r2SCAN+rVV10, for the best-conducting or the mean polarisation gives Ho<sub>4</sub>GaSe<sub>3</sub> (I4/mmm, no. 139) (remark: above a zero of ε1 at 0.93 eV that is too damped to count) an energy of the lowest plasmon for the best-conducting or the mean polarisation of 15.49 eV.

r2SCAN, for the best-conducting or the mean polarisation gives YPtGa (Pnma, no. 62) (wavelength: 633, thickness: 10) (remark: above a zero of ε1 at 2.42 eV that is too damped to count) an energy of the lowest plasmon for the best-conducting or the mean polarisation of 14.08 eV.

r2SCAN, for the best-conducting or the mean polarisation gives MgZr<sub>2</sub>N (R-3m, no. 166) (remark: above a zero of ε1 at 0.61 eV that is too damped to count) an energy of the lowest plasmon for the best-conducting or the mean polarisation of 15.20 eV.

r2SCAN, for the best-conducting or the mean polarisation gives NbWMo (Fmm2, no. 42) (remark: above a zero of ε1 at 2.30 eV that is too damped to count) an energy of the lowest plasmon for the best-conducting or the mean polarisation of 10.88 eV.

r2SCAN+rVV10, for the best-conducting or the mean polarisation predicts that Th2Cu2Sn (Cmmm) (remark: above a zero of ε1 at 1.11 eV that is too damped to count) has an energy of the lowest plasmon for the best-conducting or the mean polarisation of 14.12 eV.

r2SCAN+rVV10, for the best-conducting or the mean polarisation gives L21 ScNi<sub>2</sub>Al (remark: above a zero of ε1 at 1.90 eV that is too damped to count) an energy of the lowest plasmon for the best-conducting or the mean polarisation of 15.57 eV.

r2SCAN, for the best-conducting or the mean polarisation predicts that KNi<sub>2</sub>In<sub>9</sub> (P6/mmm, no. 191) (remark: above a zero of ε1 at 1.14 eV that is too damped to count) has an energy of the lowest plasmon for the best-conducting or the mean polarisation of 11.56 eV.

r2SCAN, for the best-conducting or the mean polarisation predicts that Ca<sub>4</sub>Cd<sub>3</sub>Pb (I4/mmm, no. 139) has an energy of the lowest plasmon for the best-conducting or the mean polarisation of 9.96 eV.

r2SCAN, for the best-conducting or the mean polarisation predicts that TmNiGe (Pnma, no. 62) (remark: above a zero of ε1 at 1.29 eV that is too damped to count) has an energy of the lowest plasmon for the best-conducting or the mean polarisation of 16.45 eV.

PBEsol, for the best-conducting or the mean polarisation predicts that Ba<sub>3</sub>Ta<sub>4</sub>O<sub>12</sub> (Im-3m, no. 229) (wavelength: 633, thickness: 10) has an energy of the lowest plasmon for the best-conducting or the mean polarisation of 1.80 eV.

r2SCAN, for the best-conducting or the mean polarisation gives Zr<sub>6</sub>Ge<sub>2</sub>O (P4/mnc, no. 128) (remark: above a zero of ε1 at 0.33 eV that is too damped to count) an energy of the lowest plasmon for the best-conducting or the mean polarisation of 16.73 eV.

r2SCAN+D4, for the best-conducting or the mean polarisation predicts that Ag<sub>13</sub>Cd<sub>3</sub> (Amm2, no. 38) has an energy of the lowest plasmon for the best-conducting or the mean polarisation of 6.99 eV.

r2SCAN, for the best-conducting or the mean polarisation predicts that Ca3Cu6Zn2 (Im-3m) has an energy of the lowest plasmon for the best-conducting or the mean polarisation of 11.61 eV.

r2SCAN, for the best-conducting or the mean polarisation gives Sc2S (P4/nmm) (remark: above a zero of ε1 at 2.52 eV that is too damped to count) an energy of the lowest plasmon for the best-conducting or the mean polarisation of 12.54 eV.

r2SCAN+rVV10, for the best-conducting or the mean polarisation gives La3Y2Bi3 (P63/mcm) (remark: above a zero of ε1 at 0.93 eV that is too damped to count) an energy of the lowest plasmon for the best-conducting or the mean polarisation of 13.03 eV.

r2SCAN, for the best-conducting or the mean polarisation predicts that Ca<sub>2</sub>Ni<sub>2</sub>Cu (Immm, no. 71) has an energy of the lowest plasmon for the best-conducting or the mean polarisation of 7.62 eV.

r2SCAN, for the best-conducting or the mean polarisation predicts that MgPd<sub>2</sub>In<sub>2</sub> (P-3m1, no. 164) (remark: above a zero of ε1 at 2.06 eV that is too damped to count) has an energy of the lowest plasmon for the best-conducting or the mean polarisation of 12.19 eV.

r2SCAN+rVV10, for the best-conducting or the mean polarisation predicts that Ba2Sn2Bi (Immm) has an energy of the lowest plasmon for the best-conducting or the mean polarisation of 10.22 eV.

r2SCAN, for the best-conducting or the mean polarisation predicts that MgZr<sub>2</sub>N<sub>3</sub> (Pnma, no. 62) has an energy of the lowest plasmon for the best-conducting or the mean polarisation of 2.19 eV.

r2SCAN, for the best-conducting or the mean polarisation gives SrPdIn<sub>6</sub> (P4/mmm, no. 123) (remark: above a zero of ε1 at 1.57 eV that is too damped to count) an energy of the lowest plasmon for the best-conducting or the mean polarisation of 11.21 eV.

r2SCAN, for the best-conducting or the mean polarisation predicts that Cu<sub>3</sub>Be (P4/mmm, no. 123) (remark: above a zero of ε1 at 3.92 eV that is too damped to count) has an energy of the lowest plasmon for the best-conducting or the mean polarisation of 14.57 eV.

r2SCAN, for the best-conducting or the mean polarisation predicts that AcCu<sub>2</sub>Al<sub>5</sub> (Immm, no. 71) (remark: above a zero of ε1 at 1.13 eV that is too damped to count) has an energy of the lowest plasmon for the best-conducting or the mean polarisation of 13.86 eV.

r2SCAN+rVV10, for the best-conducting or the mean polarisation predicts that ThFe<sub>2</sub>Si<sub>2</sub> (I4/mmm, no. 139) (remark: above a zero of ε1 at 0.15 eV that is too damped to count) has an energy of the lowest plasmon for the best-conducting or the mean polarisation of 16.94 eV.

r2SCAN, for the best-conducting or the mean polarisation predicts that Mn<sub>3</sub>SnC (Pm-3m, no. 221) (remark: above a zero of ε1 at 0.38 eV that is too damped to count) has an energy of the lowest plasmon for the best-conducting or the mean polarisation of 15.99 eV.